ScPt2Si2 [C2/m, No. 12]
functional: r²SCAN
shear modulus: 65.6 GPa
Young's modulus: 174 GPa
Poisson ratio: 0.33
density: 9.89 g/cm³
hydrostatic bulk modulus: 168 GPa
universal anisotropy index: 0.55

BaAu2SnS4 [I222, No. 23]
functional: r²SCAN+rVV10
nearest neighbours (Au–S): 2.33 Å
nearest neighbours (Sn–S): 2.43 Å
nearest neighbours (Ba–S): 3.27 Å

LiBa3NbO6 [R-3c, No. 167]
functional: r²SCAN+SOC
valence spin splitting: 0.00 meV
valence spin splitting coefficient α: 0.00 eV Å
conduction spin splitting: 0.00 meV
conduction spin splitting coefficient α: 0.00 eV Å

Sc3Ir4Ga [Pmmm]
functional: r²SCAN
bulk modulus: 193 GPa